First-principles data

crystal & space group & method & remark & formation energy [eV/atom] \\
\hline
MgCdO$_2$ & R-3m & GGA-PBEsol & - & -1.87 \\
Li$_2$CuPS$_4$ & I-4 & MS2 & doubtful: it includes the strain energy of another functional's geometry & -0.77 \\
Rb$_3$WO$_3$F$_3$ & R3 & GGA-PBEsol & - & -2.56 \\
HfZr2TaN4 & P2/m & DFT-LDA & doubtful: it includes the strain energy of another functional's geometry & -1.98 \\